Computed values

Cd3S2Se (P6_3mc), under 2 GPa | GW (G₀W₀@r2SCAN) | onset of strong absorption (10 per μm) 3.564 eV | reflectance at 589 nm 19.36 % | refractive index at 589 nm 2.569 | extinction coefficient at 589 nm 0.076 | refractive index at 193 nm 2.421 | extinction coefficient at 193 nm 1.300